{"formula": "stibnite Sb2S3", "sg": "Pnma", "case": "Nb on Sb's site, on the 4c site with 5 S neighbours at a mean 2.70 Å", "xc": "r2SCAN+rVV10 with HSE06 band edges", "remark": "such peaks were too low in GaN", "emission peak if radiative (hole capture at charge +1) [eV]": 0.78}
{"formula": "zircon-type hafnium silicate", "case": "substitutional vanadium on the Hf site, in its lowest form at each charge", "xc": "hybrid DFT (HSE06)", "remark": "not checked against measurements", "relaxation volume (charge -2, Fermi level at the valence band top) [Å³]": 5.6, "relaxation volume (charge -2, Fermi level at the conduction band bottom) [Å³]": -2.3}
{"formula": "bare Mo(110)", "case": "band of the C-H stretch of CH3 bonded to Al and Mo (the higher in wavenumber of 2 such; one mode per cell) at the reacting site after the step AlHMe2 → AlMe2* + H*, 1.1 nm² cell", "xc": "rev-vdW-DF2", "remark": "such values missed their lab check in r2SCAN+rVV10; the product may have lower forms", "harmonic wavenumber [cm-1]": 2933}
{"formula": "cubic gallium phosphide", "case": "substitutional Zr on the Ga site (Zr_Ga), charge -1, spin 1, about Td symmetry, nucleus: P with 4 Ga at 2.35 to 2.37 Å, 4.53 Å from the atom with the most spin, mean of 12 alike", "xc": "hybrid DFT (HSE06)", "remark": "the isotropic part lacks core polarization", "principal ³¹P hyperfine value (smallest in size) [MHz]": -0.54, "principal ³¹P hyperfine value (middle in size) [MHz]": -1.58, "principal ³¹P hyperfine value (largest in size) [MHz]": -2.45}
{"formula": "polar orthorhombic ZrO2 (space group 29) with cation-site Lu at 6.25% and compensating O vacancies on 1.56% of the O sublattice", "case": "clamped to the polar phase's (111) plane at -2% biaxial strain, in its own lowest orientation, one quasi-random Zr30Lu2O63 cell", "xc": "r2SCAN+rVV10", "effective coordination number of Lu": 6.4, "mean bond length of Lu [Å]": 2.203, "effective coordination number of Zr": 6.7, "mean bond length of Zr [Å]": 2.131, "effective coordination number of O": 3.4, "mean bond length of O [Å]": 2.133}
{"formula": "clean rutile SnO2(110) surface", "case": "ligand transfer O* + NbF5 → O-NbF4* + F*, which hands F to a top Sn atom (originally bonded to 5 O), 1.29 nm² cell", "xc": "r2SCAN+rVV10", "remark": "not checked against measurements; sensitive to the slab's thickness", "adsorption energy before reaction (negative if bound) [eV]": -2.58}
{"formula": "Sc- and Cl-doped o-Hf0.5Zr0.5O2 (Pca2₁), Sc on 6.25% of cation sites and Cl on 3.12% of anion sites", "case": "stress-free, one quasi-random Hf15Zr15Sc2O62Cl2 cell, uniform polarization reversal through the tetragonal structure", "xc": "r2SCAN+rVV10", "remark": "this method missed its lab check; the tetragonal structure is distorted; real films switch at far lower fields", "intrinsic coercive field from the path's steepest slope (forward) [MV/cm]": 18.4, "intrinsic coercive field from the path's steepest slope (backward) [MV/cm]": 15.2}
{"formula": "gas-phase dissociation RhCp(vtms)(CO)⁺ → RhCp(CO)⁺ + SiMe3(vinyl)", "case": "vtms: vinyltrimethylsilane", "xc": "ωB97M-V//ωB97X-D3(BJ)", "remark": "not checked against measurements", "dissociation energy at 0 K [eV]": 1.95}
{"formula": "Ge(100)-(2×1) with each dimer carrying SH on one atom and H on the other, SH always on the same side of the row", "case": "reaction S-H* + WF6 → S-WF5* + HF (first ligand exchange), 1.28 nm² cell", "xc": "r2SCAN+rVV10", "H-F distance at the transition state (a bond that the reaction forms) [Å]": 1.19, "W-S distance at the transition state (a bond that the reaction forms) [Å]": 2.55, "S-H distance at the transition state (a bond that the reaction breaks) [Å]": 1.59, "W-F distance at the transition state (a bond that the reaction breaks) [Å]": 2.13, "lower bound on the transition state's imaginary frequency [cm-1]": 690}
{"formula": "a-ZnSnO3", "case": "reaction Zn-O + NH3 → Zn-NH2 + H-O of one molecule with one Zn-O bond, at one 2.01 Å bond picked for a low transition state, with the attacked Zn bonded to 4 O, and the leaving O to 2 Sn and 1 Zn at angles of 98° and 132° to the bond, at the transition state", "xc": "r2SCAN+rVV10", "remark": "a learned potential made the glass; other bonds change too; a higher saddle may lie on the way", "distance from the attacked Zn to the leaving O [Å]": 3.24, "distance from the attacked Zn to the molecule's N [Å]": 2.00, "distance from the molecule's N to the transferred H [Å]": 1.44, "distance from the leaving O to the transferred H [Å]": 1.07}
{"formula": "zinc-blende gallium arsenide", "sg": "F-43m", "case": "substitutional Ni on the Ga site (Ni_Ga), neutral, 3 unpaired electrons, 1e20 defects/cm³", "xc": "HSE06 (partly with r2SCAN force constants) + T-matrix and Boltzmann transport", "remark": "the same calculation in r2SCAN missed its lab check; leaves out scattering by the defect's spin or reorientation; from a small supercell, whose images affect the defect strongly", "mean phonon-defect scattering rate from the force-constant change alone (0.5 THz) [ns⁻¹]": 0.043, "mean phonon-defect scattering rate from the force-constant change alone (1 THz) [ns⁻¹]": 1.7, "mean phonon-defect scattering rate from the force-constant change alone (1.5 THz) [ns⁻¹]": 19, "mean phonon-defect scattering rate from the force-constant change alone (2 THz) [ns⁻¹]": 25, "mean phonon-defect scattering rate from the force-constant change alone (3 THz) [ns⁻¹]": 38, "mean phonon-defect scattering rate from the force-constant change alone (4 THz) [ns⁻¹]": 9.3}
{"formula": "reactant complex of the gas-phase abstraction Co(tmeda)Cl2 + NH2 → Co(CH3N(CH2)CH2CH2N(CH3)CH3)Cl2 + NH3", "case": "triplet; tmeda: tetramethylethylenediamine", "xc": "PW6B95-D3(BJ)//ωB97X-D3(BJ)", "remark": "not checked against measurements; spin-contaminated", "enthalpy at 298 K relative to the separated reactants [kJ/mol]": -82.9}
{"formula": "intermediate species in the gas-phase formation of Ti(GeH2Br)Br3 from TiBr4 and GeH2 via insertion", "case": "singlet, with both the old and the new bonds, off the path", "xc": "ωB97X-D3(BJ)", "Ti-Br distance (bond that the reaction breaks) [Å]": 2.62, "Ti-Br Mayer bond order (bond that the reaction breaks)": 0.60, "Ti-Ge distance (bond that the reaction forms) [Å]": 2.73, "Ti-Ge Mayer bond order (bond that the reaction forms)": 0.54, "Ge-Br distance (bond that the reaction forms) [Å]": 2.45, "Ge-Br Mayer bond order (bond that the reaction forms)": 0.68}
{"formula": "amorphous indium-gallium oxide (2:1 In:Ga)", "case": "O atom (bonded to 4 In at 2.11 to 2.22 Å), defect-free, quenched sample 5", "xc": "HSE06 on r2SCAN geometries", "remark": "such values missed their lab check; a learned potential made the glass", "quadrupole coupling C_Q of ¹⁷O [MHz]": -1.53}
{"formula": "amorphous SiO2 with a surface OH density of 4.1 nm⁻²", "case": "Cl atom (in Cl3Ta; bonded to Ta; accepting an H bond from O; Cl-Ta 2.37 Å) of the adsorbed product of the step O-H* + O-TaCl4* → (O)2TaCl3* + HCl (earlier: TaCl5 binds at O-H and loses Cl as HCl), coverage 0.69 per nm²", "xc": "PBEsol ΔSCF on r2SCAN+rVV10 geometries", "remark": "not checked against measurements; one small patch, and a learned potential made the glass; the surface is metastable, as it has a lower form; the product may have lower forms", "core-level Cl 2p3/2 binding-energy shift (relative to Cl bonded to Ta in gaseous TaCl5, a mean over 5 such atoms) [eV]": -1.12}
{"formula": "bare (0001)-oriented cobalt surface", "case": "surface Co atom (bonded to 9 Co, and to 2 C of the adsorbate; 0.1 Å above the adsorbate-free surface's top heavy atom; one of 2 alike) beside intact adsorbed PhSH, coverage 1.19 per nm²", "xc": "r2SCAN ΔSCF on r2SCAN+rVV10 geometries", "remark": "its lab check passed, but had no case like this; its calibration, in a metal, may not carry over; at best metastable, as a reacted form is lower; about the mean of a spin-split line", "core-level Co 2p3/2 binding energy (from the Fermi level, calibrated to one measured line) [eV]": 778.38}
{"formula": "Si30C10O55H30 supercell representing OSG (SiCOH) with 1 terminal methyl per 3 Si", "case": "reaction Si-CH3 + H2S → Si-SH + CH4 of one molecule with one Si-CH3 bond, at one 1.84 Å bond picked as typical, with the attacked Si bonded to 3 O and 1 C, and the leaving C to 3 H and 1 Si at angles of 110°, 111° and 111° to the bond", "xc": "r2SCAN+rVV10", "remark": "this method missed its lab check on reaction energies; the glass is a bond-switching model", "free energy of reaction (each gas at 1 bar, with the by-product removed to the gas, 25 °C) [eV]": -0.50, "free energy of reaction (each gas at 1 bar, with the by-product removed to the gas, 400 °C) [eV]": -0.44, "free energy of reaction (each gas at 1 bar, with the by-product removed to the gas, 900 °C) [eV]": -0.36}
{"formula": "periclase (magnesium oxide)", "case": "F-B pair (F_O–B_Mg), charge -1, C1 but nearly Cs symmetry, atom: the defect's F, with 4 Mg as neighbours", "xc": "DFT (r2SCAN)", "single-atom (Einstein) wavenumber (stiffest axis, with all other atoms held) [cm-1]": 472, "single-atom (Einstein) wavenumber (middle axis, with all other atoms held) [cm-1]": 385, "single-atom (Einstein) wavenumber (softest axis, with all other atoms held) [cm-1]": 243}
{"formula": "gas-phase abstraction Ti(N(CH3)2)3Cp + CH3 → Ti(CH3NCH2)(N(CH3)2)2Cp + CH4", "xc": "PW6B95-D3(BJ)//ωB97X-D3(BJ)", "remark": "the same calculation in ωB97M-V missed its lab check on activation energies", "activation enthalpy at 298 K (from separated reactants, doublet path) [kJ/mol]": 13.1}
{"formula": "Ir Σ3 (112)[1-10] symmetric tilt grain boundary (fcc)", "case": "pulled along its normal at 0 K with the lateral lattice held, 32-site bicrystal 2.7 Å across at its narrowest with boundaries 13 Å apart, 450 eV cutoff, strain counted from the clean bicrystal's length, tension positive", "xc": "RPBE", "remark": "not fully relaxed", "normal stress (at 13.5% strain) [GPa]": 19.3, "normal stress (at 15% strain) [GPa]": 22.2, "normal stress (at 18% strain) [GPa]": 20.3, "normal stress (at 21% strain) [GPa]": 22.4}
{"formula": "Si_2O≡Si dangling bond near the Si(001)/Al2O3 interface", "case": "0.6 Å into the Si from interface 2, the lower (001) face of Si against Al2O3, total charge 0, reaction: Si• + HCl → Si-Cl + H", "xc": "RPBE", "remark": "one path at one site in one model; the released atom ends up bonded, not free; an end point may not be fully relaxed; more than one step, with one saddle converged; the path dips below its end; not checked against measurements", "reverse barrier [eV]": 1.23}
{"formula": "reaction Ni(dmap)2* → Ni(CH3N(CH3)CH2C(CH3)O)(dmap)* + H* on Al/Ni-terminated NiAl(110) precovered with 7.3 CH3 per nm²", "case": "1.64 nm² cell, dmap: 1-dimethylamino-2-propoxide", "xc": "optB88-vdW//rev-vdW-DF2", "remark": "the same calculation in rev-vdW-DF2 missed its lab check on clean surfaces' barriers", "activation barrier from the adsorbed reactant [eV]": 1.58, "energy of the transition state relative to the gas-phase reactant [eV]": 0.50}
{"formula": "nitrided 4H-SiC/SiO2 stack with (0001) and (000-1) interfaces", "case": "Si atom (bonded to 3 O at 1.65 to 1.69 Å and 1 Si at 2.56 Å; 1.4 Å from the defect's centre; 5.6 Å into the amorphous SiO2 from the interface at the Si face (0001) of 4H-SiC) at an O vacancy (charge 0; 5.4 Å into the amorphous SiO2 from the interface at the C face (000-1) of 4H-SiC) in a stack", "xc": "HSE06 ΔSCF", "remark": "atoms' shifts narrowly missed their lab check; one small model of the interface; the frozen core made Si's shifts 12% too large in test molecules", "core-level Si 2p binding-energy shift (relative to the same atom without the defect) [eV]": -0.49}
{"formula": "clean TiN(100) slab", "case": "Cl atom (in BCl2; bonded to B, and to Ti of the surface; one of 2 alike) of the adsorbed product of the step BCl3 → BCl2* + Cl*, coverage 0.86 per nm²", "xc": "PBEsol ΔSCF on r2SCAN+rVV10 geometries", "remark": "not checked against measurements; the product may have lower forms", "core-level Cl 2p3/2 binding-energy shift (relative to Cl bonded to B in gaseous BCl3, after adding the adsorbate-free surface's work function) [eV]": -4.26}
{"formula": "argutite (germanium dioxide)", "case": "vacancy-As pair (V_Ge–As_Ge), charge -2, spin 1/2, about C1 symmetry, nucleus: O with 2 Ge at 1.77 Å, 2.79 Å from the atom with the most spin", "xc": "hybrid DFT (HSE06)", "remark": "the sign means little, as η is near 1", "quadrupole coupling eQVzz/h of ¹⁷O [MHz]": -6.96, "field-gradient asymmetry η": 0.91}
{"formula": "BN", "sg": "F-43m", "case": "vacancy of B next to interstitial H, charge +1, spin 3/2, about C3v symmetry, nucleus: B with 4 N at 1.55 to 1.56 Å, 3.12 Å from the atom with the most spin, mean of 3 alike", "xc": "hybrid DFT (HSE06)", "remark": "a state with opposed spins is lower; not HSE06's ground state; in a test radical the isotropic part was over 25% off the all-electron value", "isotropic ¹¹B hyperfine coupling a [MHz]": -1.05, "axial ¹¹B hyperfine coupling b (A∥ = a + 2b) [MHz]": 0.47}
{"formula": "tetragonal SrTiO3", "sg": "I4/mcm", "case": "Ir on Ti's site, charge 0, spin 1/2, about C1 symmetry, nucleus: O with 1 Ti at 1.94 Å, 1 Ir at 1.97 Å and 2 Sr at 2.67 to 2.70 Å, 1.97 Å from the atom with the most spin, mean of 2 alike", "xc": "DD-PBE0 on HSE06 geometries", "remark": "some of the distortion may be the host's own", "isotropic ¹⁷O hyperfine coupling a [MHz]": -3.16, "axial ¹⁷O hyperfine coupling b (A∥ = a + 2b) [MHz]": -11.4, "quadrupole coupling eQVzz/h of ¹⁷O [MHz]": -4.73, "net spin on the atom (in its Voronoi cell) [electrons]": 0.073}
{"formula": "doubly H-occupied O vacancy in amorphous gallium zinc oxide (Ga/Zn = 1/1)", "case": "mean over sites", "xc": "HISS + transition-state theory with r2SCAN prefactors", "remark": "a learned potential made the glass; not checked against measurements", "log10 of the lowest-barrier hop's rate per second (charge 0, from two H on metals to one H on metal and a hydroxyl, at 100 °C)": -8.3, "log10 of the lowest-barrier hop's rate per second (charge 0, from two H on metals to one H on metal and a hydroxyl, at 250 °C)": -2.2, "log10 of the lowest-barrier hop's rate per second (charge 0, from two H on metals to one H on metal and a hydroxyl, at 400 °C)": 1.2}
{"formula": "oxidation of the silicon–hydrogen bond of SiH(OH)2-H with H2O2 in aqueous medium", "case": "3 further explicit waters, etchant at 1 mol/L, one-step oxidation", "xc": "ωB97M-V/SMD//B3LYP-D4", "remark": "this method missed its lab check", "electronic energy of the reactant complex relative to the separated reactants [kJ/mol]": -39.5, "electronic energy of the transition state relative to the separated reactants (Si-O forms, H-O forms, Si-H breaks and O-O breaks) [kJ/mol]": 68.6, "electronic energy of the product complex relative to the separated reactants [kJ/mol]": -497.4}
{"formula": "Na+B co-substituted ZnO in the zinc blende structure (cation site fractions: Na 16.7%, B 16.7%)", "case": "stress-free, one quasi-random Zn32Na8B8O48 cell", "xc": "r2SCAN+rVV10", "remark": "not checked against measurements", "energy relative to the wurtzite phase [meV per formula unit]": 12.7}
{"formula": "regular Si-Si bond site with nitrogen added near the interface between SiO2 and a (001)-oriented Si substrate (model 3)", "case": "1.6 Å into the Si from interface 1", "xc": "hybrid DFT (HSE06)", "remark": "one site in one model; the defect moves or rebonds away from this site; its rebonding leaves an atom further out short of a bond; this method missed its lab check", "transition level above valence band of Si (+1/-1) [eV]": 1.00}
{"formula": "bare Rh(111) facet", "case": "reaction WF6 → WF5* + F* (dissociative adsorption), 0.99 nm² cell", "xc": "r2SCAN+rVV10", "remark": "r2SCAN+rVV10's magnetism here may be an artefact; the saddle covers only part of the step; the saddle may be that of another motion", "Bader charge of the reacting W atom at the transition state [e]": 2.79, "Bader charge of the reacting F atom at the transition state [e]": -0.63}